DFT results

Q: What does PBEsol on HSE06 geometries give for the W–vacancy complex (W_Hf–Va_Hf) in monoclinic HfO₂ (P2₁/c) (charge -1, spin 1/2, about C1 symmetry, nucleus: Hf with 7 O at 2.04 to 2.24 Å, 2.22 Å from the atom with the most spin) (remark: this charge is never the stable one; the isotropic part lacks core polarization)?
A: The ¹⁷⁷Hf Fermi contact hyperfine interaction is -16.2 MHz and the ¹⁷⁷Hf dipolar HFC A_dip (A∥ = A_iso + 2A_dip) is -0.44 MHz.